Ta15Sc2Nb13C15 (No. 8), closely spaced impurity pair / PET-OMat-S (machine-learned potential) / energy of the pair relative to the two isolated defects: 0.107 eV